Calculated properties

crystal	case	method	remark	enthalpy of reaction at 298 K [kJ mol⁻¹]
the gas-phase protolysis Cu(iPr-amd) + (CH3)2NNH2 → Cu(CH3N(CH3)NH) + HiPr-amd	HiPr-amd: N,N'-diisopropylacetamidine, iPr-amd: N,N'-diisopropylacetamidinate	PBE0-D3(BJ)//ωB97X-D3(BJ)	the same calculation in ωB97M-V missed its lab check on transition metals' reaction enthalpies	36.4
homogeneous gas reaction in which TiHBr<sub>3</sub> and SiH<sub>4</sub> swap ligands to yield TiH<sub>2</sub>Br<sub>2</sub> and SiH<sub>3</sub>Br	-	r2SCAN-D4//ωB97X-D3(BJ)	not checked against measurements	125.9